Calculated properties

Compound & Space group & Functional & Remark & top zone-centre optical mode [cm-1] \\
\hline
monoclinic Sr6AsP2N & #14 & r²SCAN+rVV10 & has imaginary modes; without LO-TO splitting & 355 \\
cubic Ti7SiN8 & #225 & r²SCAN & without LO-TO splitting & 656 \\
rhombohedral NaBa3NbO6 & #167 & r²SCAN & without LO-TO splitting & 675 \\
orthorhombic germanium monosulfide & #63 & r²SCAN+rVV10 & has imaginary modes; without LO-TO splitting & 299 \\
CsHS2O7 & P-1 & r²SCAN & without LO-TO splitting & 2804 \\
tetragonal C8H4CuN4NiS4 & #131 & r²SCAN+rVV10 & without LO-TO splitting & 3227 \\
alpha-ferrous sulfate & - & r²SCAN+U & without LO-TO splitting & 1222 \\
rhombohedral NaSr3RuO6 & #167 & r²SCAN & without LO-TO splitting & 652 \\